{"formula": "Se vacancy with added 2 H near the interface of amorphous HfO2 on monolayer WSe2", "case": "1.6 Å into the monolayer WSe2 from interface 1", "xc": "HISS", "remark": "one site in one model; not checked against measurements", "passivation reaction energy (negative if exothermic) exchanging atoms with H2 molecules (Fermi level at mid-gap of monolayer WSe2) [eV]": -0.59}
{"formula": "amorphous oxide of Ga and Zn in the atomic ratio 2:1", "case": "Ga atom (neighbours O at 1.80, 1.90 and 1.95 Å; nearest metal Ga at 2.87 Å; 4.85 Å from the defect) with the most spin in its sphere at an O vacancy holding one H (charge 0; as H on metal; the missing O was bonded to 2 Ga and 1 Zn; nearest metals Zn at 1.6 Å, Ga at 1.9 Å, Ga at 2.2 Å, Zn at 3.3 Å and Zn at 3.6 Å)", "xc": "HSE06 on r2SCAN geometries", "remark": "a learned potential made the glass; this form is never the stable one in HSE06", "s contribution to the local spin moment in the PAW sphere [electrons]": 0.074, "atomic p spin population (PAW sphere) [electrons]": 0.096, "d-orbital spin population in the atom's PAW sphere [electrons]": 0.017}